trimolybdenum silicide (Pm-3n), freestanding [110]-oriented nanowire, 0.43 nm in diameter,, wire stoichiometry Mo5Si2, 7 atoms in the 1D unit cell by r²SCAN (remark: magnetic here, unlike the bulk, perhaps spuriously; functionals differ widely on its moments; a lower magnetic state may have been missed) => calculated energy gap 0.64 eV; vs expt.: undoped Mo3Si (Pm-3n): band gap = 0 eV (a metal, no gap)
aluminum antimonide (F-43m), (100) cleavage, cleavage between adjacent Al and Sb planes spaced 1.54 Å apart by r²SCAN (remark: may depend on the slab's thickness; on a k-mesh that may miss the band edges) => calculated energy gap Eg after rigid separation to a large distance 0.00 eV
gallium arsenide (F-43m), decohesion at a (110) layer of interstitial hydrogen atoms, H sheet density 4.4 nm⁻² (1 per primitive in-plane cell), no net charge, cleaved between atomic layers 2.00 Å apart, mixed Ga/As termination on each side by r²SCAN (remark: the guests' form in the crystal is probably only metastable; on a k-mesh that may miss the band edges) => calculated bandgap at a rigid opening displacement of 0.25 Å 0.00 eV, calculated bandgap at a rigid opening displacement of 0.45 Å 0.00 eV, calculated bandgap at a rigid opening displacement of 0.65 Å 0.00 eV, calculated bandgap at a rigid opening displacement of 0.9 Å 0.00 eV, calculated bandgap at a rigid opening displacement of 1.4 Å 0.00 eV, calculated bandgap at a rigid opening displacement of 2.2 Å 0.00 eV
alumina (R-3c), (01-11) cleavage, corundum-type structure, a corrugated cut whose sides interlock by 0.44 Å, with O outermost on both sides by r²SCAN (remark: this cut was chosen for its relaxed work, and a flat one may break fewer bonds; on a k-mesh that may miss the band edges) => calculated bandgap at a rigid opening displacement of 0.15 Å 6.93 eV, calculated bandgap at a rigid opening displacement of 0.3 Å 6.55 eV, calculated bandgap at a rigid opening displacement of 0.45 Å 6.06 eV, calculated bandgap at a rigid opening displacement of 0.6 Å 5.53 eV, calculated bandgap at a rigid opening displacement of 0.8 Å 4.82 eV, calculated bandgap at a rigid opening displacement of 1.05 Å 3.99 eV
boron arsenide (F-43m), isotropic in-plane tensile strain, (100) orientation, out-of-plane lattice spacing optimized by HSE06 on r2SCAN geometries (remark: on a coarse k-mesh that may miss the band edges) => bandgap at the r2SCAN peak stress 0.00 eV
aluminum nitride (P63mc), cleavage fracture on a (10-10) plane decorated with S_N substitutional defects, hexagonal wurtzite, sulfur sheet concentration 1.62 atoms per nm² or 1 for every 4 primitive 2D cells, uncharged cell, split between atomic planes spaced 1.79 Å, each surface exposing both Al and N by r²SCAN (remark: on a k-mesh that may miss the band edges) => calculated bandgap at a rigid opening displacement of 0.25 Å 0.59 eV, calculated bandgap at a rigid opening displacement of 0.45 Å 0.39 eV, calculated bandgap at a rigid opening displacement of 0.65 Å 0.18 eV, calculated bandgap at a rigid opening displacement of 0.9 Å 0.00 eV, calculated bandgap at a rigid opening displacement of 1.4 Å 0.00 eV, calculated bandgap at a rigid opening displacement of 2.2 Å 0.00 eV
gallium nitride (P63mc), cleavage fracture on a (10-10) plane decorated with P_N substitutional defects, hexagonal wurtzite, phosphorus sheet concentration 1.51 atoms per nm² or 1 for every 4 primitive 2D cells, uncharged cell, split between atomic planes spaced 1.84 Å, each surface exposing both Ga and N by r²SCAN (remark: on a k-mesh that may miss the band edges) => calculated bandgap at a rigid opening displacement of 0.25 Å 1.80 eV, calculated bandgap at a rigid opening displacement of 0.45 Å 1.53 eV, calculated bandgap at a rigid opening displacement of 0.65 Å 1.27 eV, calculated bandgap at a rigid opening displacement of 0.9 Å 0.98 eV, calculated bandgap at a rigid opening displacement of 1.4 Å 0.57 eV, calculated bandgap at a rigid opening displacement of 2.2 Å 0.30 eV
indium antimonide (F-43m), under (111)[1-10] shear, all other stress components relaxed by r²SCAN (remark: on a k-mesh that may miss the band edges) => calculated band gap at 17.5% shear strain 0.00 eV, calculated band gap at 21% shear strain 0.00 eV, calculated band gap at 24.5% shear strain 0.00 eV, calculated band gap at 28% shear strain 0.00 eV, calculated band gap at 31.5% shear strain 0.00 eV, calculated band gap at 35% shear strain 0.00 eV
AlP (F-43m), cleavage on the (110) plane, cut between atomic planes 1.94 Å apart, with Al and P outermost on both sides by r²SCAN (remark: on a k-mesh that may miss the band edges) => calculated energy gap Eg after rigid separation to a large distance 1.31 eV
aluminum arsenide (F-43m), tensile loading in the [221] direction, uniaxial stress state by HSE06 on r2SCAN geometries (remark: on a coarse k-mesh that may miss the band edges) => bandgap at the r2SCAN peak stress 0.95 eV
germanium telluride (R3m), polar rhombohedral structure, shear on the (11-20) plane along [-1101], other stress components relaxed by r²SCAN (remark: the structure may change to another form before the highest stress; on a coarse k-mesh that may miss the band edges) => bandgap at the r2SCAN peak stress 0.36 eV
TiO2 (P42/mnm), rutile-type structure, in tension along [100], other stresses relaxed by HSE06 on r2SCAN geometries (remark: past the first instability in r2SCAN; on a coarse k-mesh that may miss the band edges) => bandgap at the r2SCAN peak stress 3.11 eV